First-principles data

* amorphous SiO2 with 4.1 OH per nm², C atom (in a molecule with no bond to the surface; bonded to H, 2 C and Hf; one of 10 alike) of intact adsorbed HfCp2Cl2, coverage 0.69 per nm²: PBEsol ΔSCF on r2SCAN+rVV10 geometries (remark: its lab check passed, but had no case like this; one small patch, and a learned potential made the glass; the surface is metastable, as it has a lower form) C 1s XPS binding energy referred to the vacuum level of the surface before adsorption and calibrated to a single measured peak 290.11 eV